Simulation summary

Crystal  Case  Method  Remark  Result
Cl-covered Si(001)-2×1, strained by +1.5% in its plane  reaction SiH4(g) + Cl* → H* + SiH3Cl(g) (exchange with a surface group; the two bonds swap partners) at a surface Si atom, 2.44 nm² cell  transition-state theory on ωB97M-V//r2SCAN+rVV10  not checked against measurements  log rate (base 10, s⁻¹ per free site) with the gas at 1 Torr as the initial state, at 400 °C -8.3; log rate (base 10, s⁻¹ per free site) with the gas at 1 Torr as the initial state, at 600 °C -5.7; log rate (base 10, s⁻¹ per free site) with the gas at 1 Torr as the initial state, at 800 °C -4.0; log rate (base 10, s⁻¹ per free site) with the gas at 1 Torr as the initial state, at 1000 °C -2.8
amorphous SiO2 with 4.1 OH per nm²  etch step (*O)3Si(OH) + HF(g) → (*O)3SiF + H2O(g) (HF replacing OH), at a site where one Si atom starts bonded to O at 1.60, O at 1.63, O at 1.64, O at 1.64 Å, 1.45 nm² cell  transition-state theory on ωB97M-V//r2SCAN+rVV10  r2SCAN+rVV10 missed its lab check on barriers; one patch of a glass that a learned potential made; one site of one small amorphous model; the surface is metastable, as it has a lower form  lg(r/s⁻¹) per free surface site at 25 °C, starting from the gas at a pressure of 1 Torr -10.9; lg(r/s⁻¹) per free surface site at 250 °C, starting from the gas at a pressure of 1 Torr -5.2; lg(r/s⁻¹) per free surface site at 600 °C, starting from the gas at a pressure of 1 Torr -2.1; base-10 logarithm of the forward rate constant in s⁻¹ at 25 °C, with the adsorbed state as the initial state -8.2; base-10 logarithm of the forward rate constant in s⁻¹ at 250 °C, with the adsorbed state as the initial state 0.6; base-10 logarithm of the forward rate constant in s⁻¹ at 600 °C, with the adsorbed state as the initial state 5.3
otherwise H-covered Si0.5Ge0.5(001)-2×1, strained to the lattice of Si (−2.0%)  reaction SiH2Cl2(g) → SiH2Cl* + Cl* (dissociative adsorption) at the two atoms of one dimer (bare Si and bare Si), 2.36 nm² cell  transition-state theory on HSE06-D3(BJ)//r2SCAN+rVV10  r2SCAN+rVV10 missed its lab check on barriers; one random arrangement of the alloy  log rate (base 10, s⁻¹ per free site) with the gas at 1 Torr as the initial state, at 400 °C 4.3; log rate (base 10, s⁻¹ per free site) with the gas at 1 Torr as the initial state, at 600 °C 3.6; log rate (base 10, s⁻¹ per free site) with the gas at 1 Torr as the initial state, at 800 °C 3.3; log rate (base 10, s⁻¹ per free site) with the gas at 1 Torr as the initial state, at 1000 °C 3.1
F-terminated Ge(100)-(2×1) (one F per dimer atom)  etch step (*Ge)2(*GeF)GeF + HF(g) → (*Ge)2GeF2 + *GeHF (HF breaking the Ge-Ge dimer bond), 1.28 nm² supercell  transition-state theory on rev-vdW-DF2//r2SCAN+rVV10  r2SCAN+rVV10 missed its lab check on barriers  log10 of the rate of passage through the TS in s⁻¹ per free site from the gas-phase reactant at 1 Torr and 25 °C -8.4; log10 of the rate of passage through the TS in s⁻¹ per free site from the gas-phase reactant at 1 Torr and 250 °C -3.4; log10 of the rate of passage through the TS in s⁻¹ per free site from the gas-phase reactant at 1 Torr and 600 °C -0.6; log10 of the forward rate constant (s⁻¹) at 25 °C, starting from the adsorbed reactant -4.1; log10 of the forward rate constant (s⁻¹) at 250 °C, starting from the adsorbed reactant 3.2; log10 of the forward rate constant (s⁻¹) at 600 °C, starting from the adsorbed reactant 7.1